Computed values

The band of the Si-Cl stretch of Cl bonded to Si (one mode per cell) at the reacting site before the step Cl* + H* → HCl(g) (at neighbouring atoms of two dimers in one row (Si-Cl and C-H)) on otherwise uncovered (001) face of silicon in its 2×1 reconstruction (A_cell = 2.4 nm²) was studied in r²SCAN+rVV10 (remark: not checked against measurements), where its infrared intensity per cell for polarization perpendicular to the surface equals 29 km/mol.
Within HISS, Y on Zr's site next to a vacancy of O in HfZrO4 in Pc (on the O site with 1 Hf + 2 Zr neighbours at a mean 2.11 Å, net spin 1 μB at charge -2 and 0 μB at charge -3) (remark: one charge is never the lowest (negative U); the pair isn't bound at some charges; such values missed their lab check) is found to have an E_opt (vertical), electron photoionization to the conduction band from charge -3 of 1.46 eV.
Within r2SCAN meta-GGA, an excess fluorine atom in a-W₆₄B₂₀N₁₆ (single-cell value, site of lowest energy, neighbors W (2.08 Å), W (2.18 Å), W (2.30 Å)) (remark: a most stable site has a host atom moved to another place, and a lower one may have been missed; a learned potential made the glass) is found to have a F Bader charge of -0.77 e, an approximate partial volume of F of 7.6 Å³ and a maximum atomic displacement in the host (occurring for N) of 3.24 angstrom.
Within PBEsol ΔSCF on r²SCAN+rVV10 geometries, an O atom (in ClHOTi; bonded to H and Ti; accepting an H bond from O, donating an H bond to O) of the adsorbed product of the step (O)2TiCl2* + H2O → (O)2TiCl(OH)* + HCl (earlier: TiCl4 binds at O-H and loses Cl as HCl, then the grafted group loses Cl as HCl to another O-H) on hydroxylated anatase TiO2(001), with 4.7 terminal OH per nm² (coverage 0.78 per nm²) (remark: not checked against measurements; the real surface's full reconstruction is left out; the product may have lower forms) is found to have an O 1s core-level shift with respect to O bound to 2 H atoms in gaseous H₂O of -3.06 eV.
A N-on-O substitution complexed with a Si-on-Al substitution in α-Al₂O₃ (charge +1, spin 1/2, about C1 symmetry, nucleus: N with 1 Si at 1.80 Å and 3 Al at 1.93 to 2.16 Å, part of the defect and with the most spin) was studied in DD-PBE0 on HSE06 geometries, where its isotropic part of the nitrogen-14 hyperfine tensor equals 24.1 MHz, its ¹⁴N anisotropic hyperfine constant b (A∥ = a + 2b) equals 39.3 MHz, its ¹⁴N nuclear quadrupole coupling constant equals 5.75 MHz and its Voronoi spin population of the atom equals 0.831 electrons.
Within HSE06-D3//r²SCAN+rVV10, NF₃ on a Ge(100)-(2×1) slab whose dimers each hold one OH and one H, with all OH on the same side of the row (coverage 0.78 per nm², reacted: split into NF2 (on Ge) and F (on Ge), 1 F-N bond opened) (remark: not checked against measurements; other products may be lower) is found to have a reactive adsorption energy from the gas (negative if exothermic) of -2.16 eV.
the reaction Co(tmeda)Cl2* → Co(tmeda)Cl* + Cl* on Co/Si-terminated CoSi(100) precovered with 14.1 Si per nm² (1.56 nm² cell, tmeda: tetramethylethylenediamine) was studied in RPBE//rev-vdW-DF2 (remark: the surface itself rearranges; the top lies below the separated reactants or products), where its ETS relative to the gas-phase reactant equals -0.14 eV.
B on Ga's site next to Be on Ga's site in wurtzite GaN in P63mc (charge 0, Cs symmetry, local vibrational mode: the 2nd highest of 11, shared by the defect's Be and B) was studied in r2SCAN meta-GGA, where its mode kinetic energy fraction on the defect B equals 0.32, its mode kinetic energy fraction on the defect Be equals 0.24, its normalized kinetic energy distribution (KED) weight in the mode for a neighboring N atom 1.69 Å away from the defect's Be equals 0.06, its normalized kinetic energy distribution (KED) weight in the mode for a neighboring N atom 1.60 Å away from the defect's B equals 0.06, its normalized kinetic energy distribution (KED) weight in the mode for a neighboring N atom 1.70 Å away from the defect's Be equals 0.06 and its normalized kinetic energy distribution (KED) weight in the mode for a neighboring N atom 1.67 Å away from the defect's B equals 0.05.
Within r²SCAN+rVV10, a single H₂ molecule on suspended 1H-MoTe₂ monolayer with one upper-face Te vacancy (V_Te) (in the upper-side physisorption well) (remark: the molecule can also react with the sheet) is found to have a displacement of the most displaced sheet atom of 0.00 angstrom and a total magnetic moment of 0.00 μB.
Within TASK, interstitial H near the Ge(001)/SiO₂ interface (distance to interface 2 = 1.0 Å, in a-SiO₂, CN(O) = 1 at q = +1, CN(Ge) = 1 at q = -1) (remark: one site in one model; shallow levels aren't counted; its rebonding leaves an atom further out short of a bond; its depth differs with its charge) is found to have an equilibrium charge state at EF = E_VBM of Ge of 1 e and a stable defect charge at the n-type limit of the Ge gap (EF = E_CBM) of -1 e.
Within ωB97M-V//r²SCAN+rVV10, the etch step *HfF + HF(g) → *HfF-F + H (on 1 O), where F is shared with Hf (HF splitting its H-F bond; once the site has reacted with 1 HF) on bare amorphous HfO₂ surface (A = 1.19 nm² per surface cell) (remark: not checked against measurements; one patch of a glass that a learned potential made) is found to have an E_ads before reaction (negative = bound) of -0.57 eV and an energy change from the separated reactants to the product of -0.53 eV.
A Cu-on-Y substitution in cubic Y₂O₃ (6-coordinate Y site, mean Y–O bond length 2.28 Å, spin-only moments 2 μB (charge 0) and 1 μB (charge -1), charge -1 in a higher-lying local minimum) was studied in HSE06 hybrid DFT (remark: the host also self-traps holes; such barriers missed their lab check, and real ones can be far lower), where its Eb,p (classical, CC diagram, q = -1 before capture) equals 0.07 eV and its Marcus activation energy for hole capture by the defect in charge state -1 equals 0.03 eV.
An ordered monolayer of the thiol C18H38S (R-SH → RS* + ½ H2, R = octadecyl) on bare (110) surface of RuAl was studied in r²SCAN+rVV10 on rev-vdW-DF2 geometries (remark: this kind of calculation missed its lab check; r2SCAN+rVV10's magnetism here may be an artefact), where its most stable coverage by energy per molecule (among 3.19, 3.99 and 5.32) equals 3.99 molecules/nm².
aqueous Zr-O scission with F⁻ as the etching species (Zr(OH)₂F-OZr(OH)₃ cluster for ZrO₂) (3 additional explicit water molecules, 1 M etchant, pathway in which the metal first binds the incoming group) was studied in PBE0-D3(BJ)/SMD//B3LYP-D4 (remark: this method missed its lab check; includes the metal's uptake of water; the metal may hold too few waters; forms with a further bridge, which can be much lower, were left out), where its Gibbs energy of activation Δ‡G for TS1 measured from the isolated reactants (formation of the Zr-F bond, 25 °C) equals -22.9 kJ/mol.
AlH(CH3) adsorbed on Al-terminated θ-CuAl2(001) precovered with 3.8 (Cp) per nm² (lateral cell area: 1.83 nm²) was studied in r²SCAN+rVV10//rev-vdW-DF2 (remark: the same calculation in rev-vdW-DF2 missed its lab check on clean surfaces; the surface itself rearranges; an adsorbed state may be short-lived; the search may have missed a lower arrangement of the layer; the clean surface's cell may differ in width), where its change in E_ads with respect to the pristine surface (positive = less strongly bound) equals 0.97 eV.
A Ca-on-Zr substitution complexed with a Ti-on-Zr substitution in monoclinic ZrO₂ in #14 (charge -1, spin 1/2, about C1 symmetry, nucleus: Zr with 7 O at 1.99 to 2.35 Å, 2.19 Å from the atom with the most spin) was studied in DD-PBE0 on HSE06 geometries (remark: this charge is never the stable one; the isotropic part lacks core polarization), where its Zr-91 spin-dipolar hyperfine constant A_dip (A∥ = A_iso + 2A_dip) equals -0.60 MHz.